Within r2SCAN+rVV10, glassy tin zinc indium oxide (Sn0.51Zn0.35In0.14O1.58) (remark: a learned potential made the glass) is found to have a Cahill-Pohl lower limit to the thermal conductivity at 300 K of 0.96 W m⁻¹ K⁻¹, a Cahill-Pohl lower limit to the thermal conductivity at high T of 1.1 W m⁻¹ K⁻¹, a longitudinal acoustic (LA) sound velocity vLA of 5.20 km/s and a transverse sound velocity of 2.66 km/s.

Within r2SCAN+rVV10, glassy Sn0.51Ga0.39Zn0.1Ox (remark: a learned potential made the glass) is found to have a Cahill-Pohl lower limit to the thermal conductivity at 300 K of 1.0 W m⁻¹ K⁻¹, a Cahill-Pohl lower limit to the thermal conductivity at high T of 1.2 W m⁻¹ K⁻¹, a longitudinal acoustic (LA) sound velocity vLA of 5.46 km/s and a transverse sound velocity of 2.83 km/s.

glassy Hf-La-Si-O-N (cation ratio Hf:La:Si = 74:17:9, N/(N+O) = 0.3) was studied in r2SCAN+rVV10 (remark: a learned potential made the glass), where its Cahill-Pohl lower limit to the thermal conductivity at 300 K equals 0.84 W m⁻¹ K⁻¹, its Cahill-Pohl lower limit to the thermal conductivity at high T equals 0.92 W m⁻¹ K⁻¹, its longitudinal acoustic (LA) sound velocity vLA equals 4.60 km/s and its transverse sound velocity equals 2.39 km/s.

Within r2SCAN+rVV10, glassy Zn0.42Ga0.3Sn0.14W0.14Ox (remark: a learned potential made the glass) is found to have a Cahill-Pohl lower limit to the thermal conductivity at 300 K of 0.89 W m⁻¹ K⁻¹, a Cahill-Pohl lower limit to the thermal conductivity at high T of 0.98 W m⁻¹ K⁻¹, a longitudinal acoustic (LA) sound velocity vLA of 4.67 km/s and a transverse sound velocity of 2.41 km/s.

glassy tin gallium indium oxide (Sn0.43Ga0.36In0.21O1.715) was studied in r2SCAN+rVV10 (remark: a learned potential made the glass), where its Cahill-Pohl lower limit to the thermal conductivity at 300 K equals 0.96 W m⁻¹ K⁻¹, its Cahill-Pohl lower limit to the thermal conductivity at high T equals 1.1 W m⁻¹ K⁻¹, its longitudinal acoustic (LA) sound velocity vLA equals 5.20 km/s and its transverse sound velocity equals 2.64 km/s.

Within r2SCAN+rVV10, glassy Nb0.62Bi0.38Ox (remark: a learned potential made the glass) is found to have a Cahill-Pohl lower limit to the thermal conductivity at 300 K of 0.67 W m⁻¹ K⁻¹, a Cahill-Pohl lower limit to the thermal conductivity at high T of 0.71 W m⁻¹ K⁻¹, a longitudinal acoustic (LA) sound velocity vLA of 3.72 km/s and a transverse sound velocity of 2.02 km/s.

glassy Zn0.56In0.24Si0.2Ox was studied in r2SCAN+rVV10 (remark: a learned potential made the glass), where its Cahill-Pohl lower limit to the thermal conductivity at 300 K equals 0.93 W m⁻¹ K⁻¹, its Cahill-Pohl lower limit to the thermal conductivity at high T equals 1.0 W m⁻¹ K⁻¹, its longitudinal acoustic (LA) sound velocity vLA equals 5.10 km/s and its transverse sound velocity equals 2.48 km/s.

amorphous As38Te62 was studied in r2SCAN+rVV10 (remark: a learned potential made the glass; its conductivities tend to be high), where its Cahill-Pohl lower limit to the thermal conductivity at 300 K equals 0.25 W m⁻¹ K⁻¹, its Cahill-Pohl lower limit to the thermal conductivity at high T equals 0.25 W m⁻¹ K⁻¹, its longitudinal acoustic (LA) sound velocity vLA equals 2.22 km/s and its transverse sound velocity equals 1.18 km/s.

Within r2SCAN+rVV10, glassy Ta0.75La0.19Zn0.06Ox (remark: a learned potential made the glass) is found to have a Cahill-Pohl lower limit to the thermal conductivity at 300 K of 0.71 W m⁻¹ K⁻¹, a Cahill-Pohl lower limit to the thermal conductivity at high T of 0.75 W m⁻¹ K⁻¹, a longitudinal acoustic (LA) sound velocity vLA of 3.81 km/s and a transverse sound velocity of 2.05 km/s.

glassy Ta0.67Ge0.24Ba0.09Ox was studied in r2SCAN+rVV10 (remark: a learned potential made the glass), where its Cahill-Pohl lower limit to the thermal conductivity at 300 K equals 0.73 W m⁻¹ K⁻¹, its Cahill-Pohl lower limit to the thermal conductivity at high T equals 0.78 W m⁻¹ K⁻¹, its longitudinal acoustic (LA) sound velocity vLA equals 3.94 km/s and its transverse sound velocity equals 2.18 km/s.

amorphous Hf55Sc45 oxide was studied in r2SCAN+rVV10 (remark: a learned potential made the glass), where its Cahill-Pohl lower limit to the thermal conductivity at 300 K equals 1.0 W m⁻¹ K⁻¹, its Cahill-Pohl lower limit to the thermal conductivity at high T equals 1.2 W m⁻¹ K⁻¹, its longitudinal acoustic (LA) sound velocity vLA equals 5.43 km/s and its transverse sound velocity equals 2.86 km/s.

Within r2SCAN+rVV10, amorphous Ge35Sb21S31Te13 (remark: a learned potential made the glass; its conductivities tend to be high) is found to have a Cahill-Pohl lower limit to the thermal conductivity at 300 K of 0.37 W m⁻¹ K⁻¹, a Cahill-Pohl lower limit to the thermal conductivity at high T of 0.38 W m⁻¹ K⁻¹, a longitudinal acoustic (LA) sound velocity vLA of 2.90 km/s and a transverse sound velocity of 1.64 km/s.

Within r2SCAN+rVV10, amorphous Hf67Mg33 oxide (remark: a learned potential made the glass) is found to have a Cahill-Pohl lower limit to the thermal conductivity at 300 K of 0.97 W m⁻¹ K⁻¹, a Cahill-Pohl lower limit to the thermal conductivity at high T of 1.1 W m⁻¹ K⁻¹, a longitudinal acoustic (LA) sound velocity vLA of 5.03 km/s and a transverse sound velocity of 2.63 km/s.

Within r2SCAN+rVV10, glassy Si0.57Al0.16Mg0.16Sr0.11Ox (remark: a learned potential made the glass) is found to have a Cahill-Pohl lower limit to the thermal conductivity at 300 K of 1.1 W m⁻¹ K⁻¹, a Cahill-Pohl lower limit to the thermal conductivity at high T of 1.2 W m⁻¹ K⁻¹, a longitudinal acoustic (LA) sound velocity vLA of 5.95 km/s and a transverse sound velocity of 3.33 km/s.

amorphous Zn54Ga23In23 oxide was studied in r2SCAN+rVV10 (remark: a learned potential made the glass), where its Cahill-Pohl lower limit to the thermal conductivity at 300 K equals 0.90 W m⁻¹ K⁻¹, its Cahill-Pohl lower limit to the thermal conductivity at high T equals 1.0 W m⁻¹ K⁻¹, its longitudinal acoustic (LA) sound velocity vLA equals 4.90 km/s and its transverse sound velocity equals 2.45 km/s.

Within r2SCAN+rVV10, glassy Al-O-N (N/(N+O) = 0.47) (remark: a learned potential made the glass) is found to have a Cahill-Pohl lower limit to the thermal conductivity at 300 K of 1.5 W m⁻¹ K⁻¹, a Cahill-Pohl lower limit to the thermal conductivity at high T of 2.1 W m⁻¹ K⁻¹, a longitudinal acoustic (LA) sound velocity vLA of 8.94 km/s and a transverse sound velocity of 5.03 km/s.

glassy Ge–As–Se–S (23 at.% Ge, 29 at.% As, 24 at.% Se and 24 at.% S) was studied in r2SCAN+rVV10 (remark: a learned potential made the glass; its conductivities tend to be high), where its Cahill-Pohl lower limit to the thermal conductivity at 300 K equals 0.34 W m⁻¹ K⁻¹, its Cahill-Pohl lower limit to the thermal conductivity at high T equals 0.35 W m⁻¹ K⁻¹, its longitudinal acoustic (LA) sound velocity vLA equals 2.65 km/s and its transverse sound velocity equals 1.51 km/s.

Within r2SCAN+rVV10, glassy Ge–Si–Se (34 at.% Ge, 23 at.% Si and 43 at.% Se) (remark: a learned potential made the glass; its conductivities tend to be high) is found to have a Cahill-Pohl lower limit to the thermal conductivity at 300 K of 0.44 W m⁻¹ K⁻¹, a Cahill-Pohl lower limit to the thermal conductivity at high T of 0.45 W m⁻¹ K⁻¹, a longitudinal acoustic (LA) sound velocity vLA of 3.35 km/s and a transverse sound velocity of 1.92 km/s.

Within r2SCAN+rVV10, amorphous Bi46Ga40Te14 oxide (remark: a learned potential made the glass) is found to have a Cahill-Pohl lower limit to the thermal conductivity at 300 K of 0.56 W m⁻¹ K⁻¹, a Cahill-Pohl lower limit to the thermal conductivity at high T of 0.58 W m⁻¹ K⁻¹, a longitudinal acoustic (LA) sound velocity vLA of 3.14 km/s and a transverse sound velocity of 1.72 km/s.

amorphous Sb33Ge31Se36 was studied in r2SCAN+rVV10 (remark: a learned potential made the glass; its conductivities tend to be high), where its Cahill-Pohl lower limit to the thermal conductivity at 300 K equals 0.34 W m⁻¹ K⁻¹, its Cahill-Pohl lower limit to the thermal conductivity at high T equals 0.35 W m⁻¹ K⁻¹, its longitudinal acoustic (LA) sound velocity vLA equals 2.76 km/s and its transverse sound velocity equals 1.55 km/s.

Within r2SCAN+rVV10, glassy In0.71W0.16Zn0.13Ox (remark: a learned potential made the glass) is found to have a Cahill-Pohl lower limit to the thermal conductivity at 300 K of 0.83 W m⁻¹ K⁻¹, a Cahill-Pohl lower limit to the thermal conductivity at high T of 0.91 W m⁻¹ K⁻¹, a longitudinal acoustic (LA) sound velocity vLA of 4.57 km/s and a transverse sound velocity of 2.28 km/s.

glassy Si:H (8 at.% H, mass density 2.414 g cm⁻³) was studied in r2SCAN+rVV10 (remark: a learned potential made the glass), where its Cahill-Pohl lower limit to the thermal conductivity at 300 K equals 1.1 W m⁻¹ K⁻¹, its Cahill-Pohl lower limit to the thermal conductivity at high T equals 1.4 W m⁻¹ K⁻¹, its longitudinal acoustic (LA) sound velocity vLA equals 7.84 km/s and its transverse sound velocity equals 4.39 km/s.

Within r2SCAN+rVV10, glassy zinc tin oxide (Zn0.65Sn0.35O1.35) (remark: a learned potential made the glass) is found to have a Cahill-Pohl lower limit to the thermal conductivity at 300 K of 0.96 W m⁻¹ K⁻¹, a Cahill-Pohl lower limit to the thermal conductivity at high T of 1.1 W m⁻¹ K⁻¹, a longitudinal acoustic (LA) sound velocity vLA of 5.21 km/s and a transverse sound velocity of 2.57 km/s.

glassy Al0.59Y0.29Hf0.12Ox was studied in r2SCAN+rVV10 (remark: a learned potential made the glass), where its Cahill-Pohl lower limit to the thermal conductivity at 300 K equals 1.1 W m⁻¹ K⁻¹, its Cahill-Pohl lower limit to the thermal conductivity at high T equals 1.3 W m⁻¹ K⁻¹, its longitudinal acoustic (LA) sound velocity vLA equals 6.14 km/s and its transverse sound velocity equals 3.27 km/s.

glassy Zn0.7Zr0.3Ox was studied in r2SCAN+rVV10 (remark: a learned potential made the glass), where its Cahill-Pohl lower limit to the thermal conductivity at 300 K equals 0.99 W m⁻¹ K⁻¹, its Cahill-Pohl lower limit to the thermal conductivity at high T equals 1.1 W m⁻¹ K⁻¹, its longitudinal acoustic (LA) sound velocity vLA equals 5.44 km/s and its transverse sound velocity equals 2.69 km/s.

Within r2SCAN+rVV10, amorphous B27N27H24Si22 at 2.616 g/cm³ (remark: a learned potential made the glass; the glass is under strong stress) is found to have a Cahill-Pohl lower limit to the thermal conductivity at 300 K of 1.8 W m⁻¹ K⁻¹, a Cahill-Pohl lower limit to the thermal conductivity at high T of 2.9 W m⁻¹ K⁻¹, a longitudinal acoustic (LA) sound velocity vLA of 10.2 km/s and a transverse sound velocity of 5.75 km/s.

Within r2SCAN+rVV10, glassy Nb0.39Si0.37Ge0.24Ox (remark: a learned potential made the glass; the cells have voids) is found to have a Cahill-Pohl lower limit to the thermal conductivity at 300 K of 0.79 W m⁻¹ K⁻¹, a Cahill-Pohl lower limit to the thermal conductivity at high T of 0.85 W m⁻¹ K⁻¹, a longitudinal acoustic (LA) sound velocity vLA of 4.45 km/s and a transverse sound velocity of 2.60 km/s.

Within r2SCAN+rVV10, glassy Si-Zr-Al-O-N (cation ratio Si:Zr:Al = 54:25:21, N/(N+O) = 0.51) (remark: a learned potential made the glass) is found to have a Cahill-Pohl lower limit to the thermal conductivity at 300 K of 1.3 W m⁻¹ K⁻¹, a Cahill-Pohl lower limit to the thermal conductivity at high T of 1.6 W m⁻¹ K⁻¹, a longitudinal acoustic (LA) sound velocity vLA of 7.31 km/s and a transverse sound velocity of 4.06 km/s.

glassy Sn0.63Ga0.27Zn0.1Ox was studied in r2SCAN+rVV10 (remark: a learned potential made the glass), where its Cahill-Pohl lower limit to the thermal conductivity at 300 K equals 0.99 W m⁻¹ K⁻¹, its Cahill-Pohl lower limit to the thermal conductivity at high T equals 1.1 W m⁻¹ K⁻¹, its longitudinal acoustic (LA) sound velocity vLA equals 5.31 km/s and its transverse sound velocity equals 2.75 km/s.

glassy Ge–Se–S (33 at.% Ge, 30 at.% Se and 37 at.% S) was studied in r2SCAN+rVV10 (remark: a learned potential made the glass; its conductivities tend to be high), where its Cahill-Pohl lower limit to the thermal conductivity at 300 K equals 0.30 W m⁻¹ K⁻¹, its Cahill-Pohl lower limit to the thermal conductivity at high T equals 0.31 W m⁻¹ K⁻¹, its longitudinal acoustic (LA) sound velocity vLA equals 2.46 km/s and its transverse sound velocity equals 1.39 km/s.

glassy Ge–As–Se–S (31 at.% Ge, 22 at.% As, 21 at.% Se and 26 at.% S) was studied in r2SCAN+rVV10 (remark: a learned potential made the glass; its conductivities tend to be high), where its Cahill-Pohl lower limit to the thermal conductivity at 300 K equals 0.37 W m⁻¹ K⁻¹, its Cahill-Pohl lower limit to the thermal conductivity at high T equals 0.38 W m⁻¹ K⁻¹, its longitudinal acoustic (LA) sound velocity vLA equals 2.87 km/s and its transverse sound velocity equals 1.60 km/s.

amorphous Al50Si50 oxynitride with 19% N was studied in r2SCAN+rVV10 (remark: a learned potential made the glass), where its Cahill-Pohl lower limit to the thermal conductivity at 300 K equals 1.3 W m⁻¹ K⁻¹, its Cahill-Pohl lower limit to the thermal conductivity at high T equals 1.7 W m⁻¹ K⁻¹, its longitudinal acoustic (LA) sound velocity vLA equals 7.43 km/s and its transverse sound velocity equals 4.24 km/s.